Computed values

We ran r2SCAN+rVV10 on Pca2₁ ZrO₂ ((011) film at +1% biaxial strain) and found that its mean displacement of the anions along the polar axis from the cubic fluorite positions is 0.279 Å.
We ran r2SCAN+rVV10 on polar orthorhombic (Pca21) ZrO2 with S on 6.25% of the anion sites (stress-free, Zr32O60S4 cell) and found that its mean displacement of the anions along the polar axis from the cubic fluorite positions is 0.365 Å.
When polar o-HfO₂ with 6.25% of the cations replaced by Ti ((001) film at +2% biaxial strain, one quasi-random Hf30Ti2O64 cell) is calculated with r2SCAN+rVV10, the mean displacement of the anions along the polar axis from the cubic fluorite positions is 0.247 Å.
When the polar orthorhombic Pca21 phase of Hf₀.₅Zr₀.₅O₂ with selenium on 3.12% of the anion sites (stress-free, one quasi-random Hf16Zr16O62Se2 cell) is calculated with r2SCAN+rVV10, the mean displacement of the anions along the polar axis from the cubic fluorite positions is 0.343 Å.
When polar orthorhombic (Pca21) ZrO2 with Ba on 3.12% of the cation sites and Ta on 6.25% of the cation sites (stress-free, one quasi-random Zr29Ta2BaO64 cell) is calculated with r2SCAN+rVV10, the mean displacement of the anions along the polar axis from the cubic fluorite positions is 0.292 Å.